PBEsol gives tetragonal MgNb2Ni3 (P4/mmm, #123) (+1.6% biaxial strain in the (001) plane) (remark: without LO-TO splitting) a highest zone-center phonon frequency of 286 cm-1.